Task: estimate the DFT (r2SCAN) result for a neutral O vacancy (site 1 of 2) in HfZrGe2O8 (I-4) (24-atom cell, from the pure elements) (remark: doubtful: it includes the strain energy of another functional's geometry).
Answer: formation energy 4.30 eV